cubic C3Sc3Zr (I4_132) by r²SCAN (remark: the magnetic order is undecided) => net spin moment 0.1 μB per atom
monoclinic GaNa10P6Ta (P2_1) by r²SCAN => net spin moment 0.0 μB per atom
orthorhombic B2Co (Pmmn) by r²SCAN => net spin moment 0.3 μB per atom
orthorhombic S6Se2 (Fddd) by r²SCAN+rVV10 => net spin moment 0.0 μB per atom
Cu2HgGeTe4 (P21/m) by r²SCAN+rVV10 => net spin moment 0.0 μB per atom
orthorhombic O8TeZr3 (Pca2_1) by r²SCAN => net spin moment 0.0 μB per atom
CaCu4Sn (F-43m) by GGA-PBEsol => net spin moment 0.0 μB per atom
triclinic CsIn11Sc12Se36Ta4 (P-1) by r²SCAN+rVV10 => net spin moment 0.0 μB per atom
tetragonal Ni3Sb (P-4m2) by r²SCAN (remark: the magnetic order is undecided) => net spin moment 0.0 μB per atom
monoclinic F3O3TeTl3 (Cm) by r²SCAN => net spin moment 0.0 μB per atom
rhombohedral H2Hf3N4 (R-3m) by r²SCAN => net spin moment 0.0 μB per atom
tetragonal InLaPo (P4/nmm) by GGA-PBEsol => net spin moment 0.0 μB per atom
triclinic GaTe4Y5 (P-1) by r²SCAN+rVV10 => net spin moment 0.0 μB per atom
cubic AgAuTi6 (Pm-3) by r²SCAN => net spin moment 0.0 μB per atom
monoclinic Ba24F23LiN8 (Cm) by r²SCANh (remark: the magnetic order is undecided) => net spin moment 0.0 μB per atom
cubic BaCaMoO6Sr (F-43m) by r²SCAN => net spin moment 0.0 μB per atom
cubic GdH6NaRb2 (Fm-3m) by r²SCAN+rVV10 (remark: the magnetic order is undecided) => net spin moment 0.0 μB per atom
AcRh (P63/mmc) by r²SCAN => net spin moment 0.0 μB per atom
trigonal Hg4N11Zr12 (P-3m1) by r²SCAN => net spin moment 0.0 μB per atom
tetragonal Al2BeC2 (I-42d) by GGA-PBEsol => net spin moment 0.0 μB per atom
cubic Ge4Hf3Pt4Sc (P-43m) by DFT-LDA => net spin moment 0.0 μB per atom
tetragonal CeHfO8Si2 (I-4m2) by r²SCAN => net spin moment 0.0 μB per atom
monoclinic InO3Si (C2/c) by r²SCAN => net spin moment 0.0 μB per atom
monoclinic AlAu6Se2 (P2_1/m) by GGA-PBEsol => net spin moment 0.0 μB per atom